DFT results

- As2Pr (P21/c): r²SCAN shifted to the HSE06 gap (remark: 4f levels left out) calculated absorption threshold measured from the band-gap energy 0.82 eV, photon energy hν at the 10 per micron onset of direct absorption 1.42 eV, direct absorption coefficient at 589 nm 35 per μm, ideal solar cell efficiency η (thickness L = 0.5 μm, direct absorption) 2.4 %
- Ni3AsS (Pmc21): r²SCAN ρλ along the worst axis 27.8 ×10⁻¹⁶ Ω m²